* CoNi5 (Cmmm): rMS-RPBEl theoretical energy band gap 0.0 eV
* ZrPt2Se6 (C2/m), +1.2% biaxial strain in the (001) plane: DFT-r2SCAN theoretical energy band gap 0.7 eV
* Nb2Co2SiGe (P-4m2): DD-r2SCANH theoretical energy band gap 1.4 eV
* Cu2MgSnS2Se2 (C2): DFT-HSE06 theoretical energy band gap 1.2 eV
* Al5GaAs5Se (P1): DFT-HSE06 theoretical energy band gap 0.0 eV
* NbPt3 (Pm-3m), +1.5% uniaxial strain along [001], other dimensions held: SOGGA theoretical energy band gap 0.0 eV
* Bi2SbTe3 (P-3m1): rev-vdW-DF2 theoretical energy band gap 0.0 eV
* RuMo2Si2 (C2/m): DFT-PBEsol theoretical energy band gap 0.0 eV
* La2OsIrSi4 (Amm2): DFT-HSE06 theoretical energy band gap 0.0 eV
* Ti2MoSe2Te4 (P3m1), on the lattice of Ta2MoSe2Te4: rev-vdW-DF2 theoretical energy band gap 0.0 eV
* Ti4InO3 (P63/mmc): DFT-HSE06 theoretical energy band gap 0.0 eV
* CSe2 (P42/mnm), at 0.5 GPa: r2SCAN-L theoretical energy band gap 2.3 eV
* LuSeO3F (P-1), -0.5% biaxial strain in the (001) plane: DFT-HSE06 theoretical energy band gap 5.5 eV
* Fe2Co4AlZn (P4/nmm): DFT-r2SCAN theoretical energy band gap 0.0 eV
* C10H8N2 (P21/c), +1% uniaxial strain along [001]: RS-DDH theoretical energy band gap 5.8 eV
* TiHfMn4 (P-3m1): HSE03 theoretical energy band gap 0.0 eV
* HgSiS (P3m1): DFT-HSE06 theoretical energy band gap 0.8 eV
* ZnGa2Po4 (Ama2): DFT-PBEsol theoretical energy band gap 0.0 eV
* Y2CrNiGe4 (Amm2): HISS (remark: not the ground state; doubtful: it relaxed to a cell whose proportions differ from the given one's by over 8%) theoretical energy band gap 0.0 eV
* NaAu3ZrTe4 (P-42m), -3.6% biaxial strain in the (100) plane, other dimensions held: DD-r2SCANH theoretical energy band gap 1.5 eV
* In3Al2P2Sb3 (R3m): B3PW91 theoretical energy band gap 0.6 eV
* Nb2Pt (I4/mcm): DFT-HSE06 theoretical energy band gap 0.0 eV [experiment: Nb2Pt (P42/mnm): band gap 0 eV (a metal, no gap)]
* KHSO3 (P-1), on the lattice of KHSeO3: HSEsol theoretical energy band gap 6.3 eV
* Pd6AlSb (P4/mmm): DFT-HSE06 theoretical energy band gap 0.0 eV